- Pd2Zn5, (100) film, approx. thickness 13 Å, Li instead of the outermost Zn: GAM work function 3.36 eV
- rhombohedral Pt3Cu4Al (No. 160): PET-OMAD-S (machine-learned potential) (remark: without LO-TO splitting) highest zone-center phonon frequency 355 cm-1
- orthorhombic Si2CGe (No. 42): DFT (LDA) (remark: doubtful: it includes the strain energy of another functional's geometry) formation energy 0.38 eV/atom
- tetragonal Hf4CuZn3 (No. 123): DFT-r2SCAN lattice constant a 3.254 Å, lattice constant c 13.16 Å
- tetragonal BaMg2AgGa (No. 107): DFT-PBEsol lowest optical phonon at the zone centre (negative if imaginary) 82.68 cm⁻¹
- NiAs-type AlAs, Pb_Al defect, substitution level 1/18: DFT-r2SCAN lattice constant a 3.782 Å, lattice constant c 6.001 Å, mean distance from the doped site to its 6 nearest neighbours 2.802 Å, change in volume per atom 2.825 %
- tetragonal Li2AlBS4 (No. 82), Be_B defect, substitution level 1/8: r2SCAN+D3(BJ) (remark: doubtful: the moment doesn't fit the electron count, so bands are partly filled on this k-mesh) net spin moment of the cell 0.750 μB, largest spin moment on one atom 0.053 μB
- hexagonal Mg2Si (No. 189), neutral Mg_Si defect (site 1 of 2), Mg-rich limit, 54-atom supercell: DFT-PBEsol formation energy 1.53 eV
- orthorhombic SrYAuSe3 (No. 63): CAM-B3LYP computed widest gap near the Fermi level 4.834 eV, computed gap between filled and empty levels 4.834 eV
- tetragonal Mg2Y4MnCrB2 (No. 139): DFT-r2SCAN formation energy -0.13 eV/atom
- trigonal Fe2Ga3 (No. 164): DFT-HSE06 density of states within about 0.2 eV of the Fermi level 0.178 states/eV per atom, spin polarisation near the Fermi level -2.17 %, largest spin moment on one atom 2.769 μB
- orthorhombic HfZr6C2N5 (No. 44), B_C defect (next to 2 Hf and 4 Zr), substitution level 1/4: r2SCAN+D3(BJ) substitution energy 0.87 eV